First-principles data

| Crystal | Space group | Case | Method | Eg (r2SCAN+U, 4f electrons included) [eV] |
|---|---|---|---|---|
| Gd7BiNb8O32 | C2 | U: 5, valence: 3 | r²SCAN+U, with Gd³⁺ and U = 5 eV | 3.75 |
| anti-ThCr2Si2-type Gd2BiO2 | - | U: 5, valence: 3 | r²SCAN+U, with Gd³⁺ and U = 5 eV | 0.00 |